First-principles data

| crystal | symmetry | system | method | remark | result |
|---|---|---|---|---|---|
| ordered SnSe0.5Te0.5 | Pmmn, No. 59 | - | WC | - | density of states within about 0.2 eV of the Fermi level 0.151 states/eV per atom |
| MoTi2S5Se | Cm, No. 8 | - | DFT-LDA | - | density of states within about 0.2 eV of the Fermi level 0.552 states/eV per atom |
| Lu2C (lutetium carbide) | P-3m1, No. 164 | - | HSE06 hybrid DFT | - | density of states within about 0.2 eV of the Fermi level 0.448 states/eV per atom; mean Fermi velocity 2.855 10⁵ m/s |
| YZrSnC (yttrium zirconium tin carbide) | P-3m1, No. 164 | using the ScZrSnC cell parameters | r2SCAN meta-GGA | - | density of states within about 0.2 eV of the Fermi level 0.329 states/eV per atom |
| Sc2PBi | P63/mmc | +1% biaxial strain in the (11-20) plane | HSE06 hybrid DFT | - | density of states within about 0.2 eV of the Fermi level 0.289 states/eV per atom; energy relative to the unstrained cell 1.938 meV/atom; mean in-plane stress, positive in tension 1.308 GPa |
| B19 IrW | - | (100) in-plane biaxial strain of +0.75% | SCAN | - | density of states within about 0.2 eV of the Fermi level 0.577 states/eV per atom; mean Fermi velocity 5.993 10⁵ m/s; energy relative to the unstrained cell 3.605 meV/atom; mean in-plane stress, positive in tension 5.588 GPa |
| HgSbP | P3m1, No. 156 | - | LDA (VWN) | - | density of states within about 0.2 eV of the Fermi level 0.294 states/eV per atom; mean Fermi velocity 9.467 10⁵ m/s |
| hexagonal Sb2Te | P-3m1 | +1.5% biaxial strain in the (10-10) plane, other dimensions held | vdW-DF-cx | - | density of states within about 0.2 eV of the Fermi level 0.070 states/eV per atom; energy relative to the unstrained cell 4.283 meV/atom; mean in-plane stress, positive in tension 1.387 GPa |
| CaCo2Si2 (calcium cobalt silicide) | I4/mmm, No. 139 | (001) in-plane biaxial strain of -1.2% | BEEF-vdW | - | density of states within about 0.2 eV of the Fermi level 0.419 states/eV per atom; energy relative to the unstrained cell 3.530 meV/atom; mean in-plane stress, positive in tension -3.031 GPa |
| Mo2TaSiC4 | P3m1, No. 156 | - | DFT (PBEsol) | - | density of states within about 0.2 eV of the Fermi level 0.241 states/eV per atom; shear modulus (Hill average) 57.59 GPa; Young's modulus (Hill average) 158.9 GPa; elastic constant C11 321.0 GPa; elastic constant C13 167.2 GPa; elastic constant C33 253.0 GPa |
| FeNi4 | Immm | +1.5% biaxial strain in the (100) plane | DFT (PBEsol) | - | density of states within about 0.2 eV of the Fermi level 1.189 states/eV per atom; spin polarisation near the Fermi level -72.07 %; largest spin moment on one atom 2.702 μB; energy relative to the unstrained cell 6.497 meV/atom; mean in-plane stress, positive in tension 6.412 GPa |
| PtIrSi (platinum iridium silicide) | P4/nmm, No. 129 | - | HISS+SOC | - | density of states within about 0.2 eV of the Fermi level 0.289 states/eV per atom |
| NbCu2Ag intermetallic | P4/mmm, No. 123 | - | r2SCAN meta-GGA | - | density of states within about 0.2 eV of the Fermi level 0.592 states/eV per atom; mean Fermi velocity 4.798 10⁵ m/s; Drude plasma energy (mean over directions) 5.935 eV; Drude plasma energy (in the basal plane) 6.591 eV; Drude plasma energy (along c) 4.334 eV; resistivity times mean free path, ρλ (mean over directions) 8.504 10⁻¹⁶ Ω m² |
| PtPdMg2Sr2Si4 | C222, No. 21 | (100) in-plane biaxial strain of +2.25% | WC | - | density of states within about 0.2 eV of the Fermi level 0.338 states/eV per atom |
| La6LuScO2 (lanthanum lutetium scandium oxide) | Fm-3m, No. 225 | (001) biaxial strain, ε∥ = +1%, ε⊥ = 0 | WC | - | density of states within about 0.2 eV of the Fermi level 0.927 states/eV per atom |
| Rb2NbCl6 (rubidium niobium chloride) | Fm-3m, No. 225 | - | r²SCAN+SOC | - | density of states within about 0.2 eV of the Fermi level 1.123 states/eV per atom |
| SrLaAu2Ga2 intermetallic | P-3m1, No. 164 | - | r2SCAN meta-GGA | - | density of states within about 0.2 eV of the Fermi level 0.774 states/eV per atom |
| hcp Pb | - | initial structure: hcp | HSE12s | - | density of states within about 0.2 eV of the Fermi level 0.480 states/eV per atom; mean Fermi velocity 13.26 10⁵ m/s |
| TaCu5Al4 intermetallic | P4/mmm, No. 123 | - | AM05 | - | density of states within about 0.2 eV of the Fermi level 0.269 states/eV per atom |
| CaZr2Ru2 intermetallic | I4/mmm, No. 139 | - | DFT-LDA | - | density of states within about 0.2 eV of the Fermi level 0.649 states/eV per atom |
| Re2S2SeTe | P3m1, No. 156 | - | LDA+SOC | - | density of states within about 0.2 eV of the Fermi level 0.664 states/eV per atom |
| Ca2ScN3 (calcium scandium nitride) | Immm, No. 71 | - | rSCAN | doubtful: a missing or small moment may come from starting with too little spin, or none | density of states within about 0.2 eV of the Fermi level 0.948 states/eV per atom |
| VC (vanadium carbide) | Cmcm, No. 63 | using the VB cell parameters | DFT-LDA | - | density of states within about 0.2 eV of the Fermi level 0.762 states/eV per atom; mean Fermi velocity 3.710 10⁵ m/s |
| In5PAs2Sb2 | C2/m | +6.75% shear strain between [001] and [010] | HSE06 hybrid DFT | - | density of states within about 0.2 eV of the Fermi level 0.369 states/eV per atom; energy relative to the unstrained cell 9.287 meV/atom; shear stress 1.730 GPa |